DFT results

Crystal	Space group	Functional	Remark	Result
C17H17N3O2S	#4	r2SCAN+rVV10	-	hole effective mass at 2° from the a axis 10 m_e; hole effective mass along [010] 17 m_e
La2Pd4CuSi3	P-4m2	r²SCAN	-	Fermi-level DOS projected onto La 5d orbitals (per eV per La atom) 0.68; Fermi-level DOS projected onto La 4f orbitals (per eV per La atom) 0.079; Fermi-level DOS projected onto Pd 4d orbitals (per eV per Pd atom) 0.26; Fermi-level DOS projected onto Cu 3d orbitals (per eV per Cu atom) 0.14; Fermi-level DOS projected onto Si 3p orbitals (per eV per Si atom) 0.53
Pd3NiZrHf2As4	#6	r²SCAN	-	magnitude of C_Q(Ni) 4.18 MHz; highest-frequency Ni NQR line 2.26 MHz
Ir5AuS8	#216	r²SCAN	-	5d orbital population per Au atom (occupied states) 9.5; centroid of the occupied Au 5d PDOS (E_F = 0) -4.30 eV; 5d orbital population per Ir atom (occupied states) 7.6; centroid of the occupied Ir 5d PDOS (E_F = 0) -3.19 eV; 3p orbital population per S atom (occupied states) 4.4; centroid of the occupied S 3p PDOS (E_F = 0) -5.03 eV
Pd6NbTe	#123	r²SCAN	-	D(E_F) with spin-orbit interaction 0.46 per eV per atom
Ga2Ni3Fe	#164	r²SCAN	-	Fermi-level DOS projected onto Fe 3d orbitals (per eV per Fe atom) 0.92; Fermi-level DOS projected onto Ni 3d orbitals (per eV per Ni atom) 0.63; Fermi-level DOS projected onto Ga 4s orbitals (per eV per Ga atom) 0.053; Fermi-level DOS projected onto Ga 4p orbitals (per eV per Ga atom) 0.24
SnMnSr2O6	#123	r2SCAN+U	-	electron DOS effective mass 1.3 m_e; effective density of states for electrons at T = 300 K 3.5e+19 cm⁻³; spacing of the two lowest conduction bands in the spin channel of the CBM 0.72 eV; effective mass of a hole (m*_h) 1.7 m_e; density-of-states mass m_d* for holes 4.6 m_e; effective density of states in the valence band at 300 K 2.5e+20 cm⁻³
SrAgC2O6	#15	HSE	-	calculated direct gap E_g^dir 1.49 eV
InMgBa3	#63	r²SCAN	-	bulk modulus K 15 GPa
Ba2ErNbO6	Fm-3m	r²SCAN	-	V_zz(Ba) 0.00 ×10²¹ V/m²; V_zz(Er) 0.00 ×10²¹ V/m²; V_zz(Nb) 0.00 ×10²¹ V/m²; V_zz(O) -1.05 ×10²¹ V/m²; η_Q(O) 0.00; magnitude of C_Q(O) 0.649 MHz
Sr2CuAu4Al3	P-4m2	r²SCAN	-	bulk modulus K 82 GPa
AuAg2Mg8	#12	r²SCAN	-	free-carrier plasma frequency 6.25 eV; RMS Fermi velocity 9.90 ×10⁵ m/s; ρλ 13.1 ×10⁻¹⁶ Ω m²; minimum unscreened plasma frequency 5.46 eV; highest plasma frequency ω_p in any direction 6.77 eV; resistivity–mean free path product along the best axis 11.5 ×10⁻¹⁶ Ω m²
SrCuSe2O8	#2	r2SCAN+U	-	magnitude of C_Q(Cu) 123 MHz; highest-frequency Cu NQR line 61.4 MHz; V_zz(Se) 2.38 ×10²¹ V/m²; η_Q(Se) 0.89
Ga3FeHf2	#194	r²SCAN	-	D(E_F) with spin-orbit interaction 0.46 per eV per atom
AuCs5PoO2	#123	HSE	-	calculated direct gap E_g^dir 2.15 eV; calculated band gap including spin-orbit coupling 1.91 eV; calculated lowest direct bandgap including spin-orbit interaction 1.93 eV
N3H12FeP2O6F4	#11	r2SCAN+U+rVV10	-	average Bader volume of N 14.4 Å³; average Bader volume of H 2.5 Å³; average Bader volume of Fe 7.3 Å³; average Bader volume of P 2.9 Å³; average Bader volume of O 16.0 Å³; average Bader volume of F 15.1 Å³
Ga7InAu3	#167	r²SCAN	-	interband ε_2 at 3 eV 13; interband ε_2 at 5 eV 3.9
CsLiUCl5	C2/c	r2SCAN+U	-	onset of opposite-spin states below the top of the valence band 3.18 eV; energy of the other spin channel's band edge above the conduction band minimum 0.60 eV
Ba2AuUS5	Cmc21	r2SCAN+rVV10	-	Fermi-level DOS projected onto Ba 5d orbitals (per eV per Ba atom) 0.043; Fermi-level DOS projected onto Au 5d orbitals (per eV per Au atom) 0.42; Fermi-level DOS projected onto U 6d orbitals (per eV per U atom) 0.11; Fermi-level DOS projected onto U 5f orbitals (per eV per U atom) 1.56; Fermi-level DOS projected onto S 3p orbitals (per eV per S atom) 0.18
Ti2I3Cl	Pmn21	r2SCAN+U+rVV10	-	size of the spin moment per titanium atom with spin-orbit interaction included 1.57 μB
La6Ge2SiSe3	#12	r2SCAN+rVV10	metallic, and in good metals electrons carry most of the heat	B/G 1.73; longitudinal acoustic velocity 4.38 km s⁻¹; transverse sound velocity 2.51 km s⁻¹; mean sound speed 2.78 km s⁻¹; Debye characteristic temperature 268 K; minimum lattice thermal conductivity 0.54 W m⁻¹ K⁻¹
Zn2Ti8C3N3	#164	r²SCAN	-	DOS at the Fermi level 0.37 per eV per atom
ThWO4(TeO3)	P21/c	r²SCAN	-	energy above the convex hull 0.0 meV/atom; cohesive energy 6.13 eV/atom; theoretical density 8.01 g cm⁻³; SOC-corrected formation energy -2.515 eV/atom
PuScBr5	#11	r2SCAN+rVV10	-	Bader partial charge averaged over Sc sites 1.80 e; Bader partial charge averaged over Pu sites 1.65 e; Bader partial charge averaged over Br sites -0.69 e
Ca5Au2Ga	I4/mcm	r²SCAN	-	D(E_F) with spin-orbit interaction 0.55 per eV per atom
InPt3Mg2	#65	r²SCAN	-	ρλ along the worst axis 23.8 ×10⁻¹⁶ Ω m²
CrPd14As	Amm2	r²SCAN	-	formation energy from the elements -0.08 eV/atom
ZnCoAs2O7	P21/c	r2SCAN+U	-	V_zz(Zn) -3.10 ×10²¹ V/m²; η_Q(Zn) 0.44; magnitude of C_Q(Zn) 9.16 MHz; highest-frequency Zn NQR line 2.65 MHz; V_zz(Co) -8.48 ×10²¹ V/m²; η_Q(Co) 0.66
Y6Si2Te3S	#12	r2SCAN+rVV10	-	D(E_F) with spin-orbit interaction 0.33 per eV per atom
AlLaCa2N	#123	r²SCAN	-	bulk modulus K 59 GPa
Sn2Ir3Mg2	#166	r²SCAN	-	CIE 1976 lightness 78; CIELAB red-green coordinate a* -2; b* (CIELAB color) 8; C* (CIELAB color) 8
Zr2VRh5	Pbam	r²SCAN	-	site-resolved magnetic moment (V) 0.49 μB